Calculated properties

PBEsol run on TlCuF3 [I4/mcm] finished: density of states within about 0.4 eV of the Fermi energy = 0.292 states/eV per atom